Calculated properties

OH-terminated α-cristobalite SiO2(101), 4.9 single SiOH/nm², reaction O-Ga(NMe2)2* + H → O-Ga(NMe2)* + HNMe2 (ligand's removal by a hydrogen atom; following O-H* + Ga(NMe2)3 → O-Ga(NMe2)2* + HNMe2; the grafted Ga is bonded to one O and one OH of the surface), A = 1.63 nm² per surface cell / RPBE//r2SCAN+rVV10 (remark: not checked against measurements; the saddle may be that of another motion) / Ea from the adsorbed state: 0.09 eV / relative energy of the transition state (zero = separated reactants): 0.19 eV / activation energy of the reverse reaction starting from the adsorbed products: 2.09 eV / ΔE‡_overall, largest rise from any state to a subsequent one, desorption step included: 0.31 eV